Computed values

Calculations on Ca₃Cu₈ in Im3̄m, no. 229 with MACE-MPA-0 (machine-learned potential) yield a Hill shear modulus of 30.87 GPa, a polycrystalline Young's modulus (Hill) of 79.38 GPa, a c11 of 97.64 GPa, a c12 of 43.80 GPa, a c44 of 33.83 GPa and a Poisson's ratio (Voigt–Reuss–Hill average) of 0.286.
With DFT-PBE, we obtain for Cd₃B₂Sn₃C₂ in P6̄m2, no. 187 a length of lattice vector a of 3.870 Å, a lattice parameter c of 14.15 Å, a density of 6.684 g/cm^3, an avg. NN distance r_NN of 2.340 Å, a shortest C nearest-neighbour distance of 2.235 Å and a maximum distance from C to its first-shell neighbors of 2.518 Å.
With DFT (LDA), we obtain for Hf₃Nb₃CrN₇ in Cm, no. 8 (biaxially strained by +0.75% in the (010) plane) a density of states N(E) averaged over approximately E_F ± 0.4 eV of 0.346 states/eV per atom, a strain-induced change in total energy of 1.857 meV atom⁻¹ and an average in-plane stress (σ_xx + σ_yy)/2 (tensile > 0) of 3.889 GPa.
Calculations on InGaPSb in Pm (-0.75% biaxial strain in the (001) plane) with DFT-PBE yield a cell volume per atom of 27.9 A^3/atom.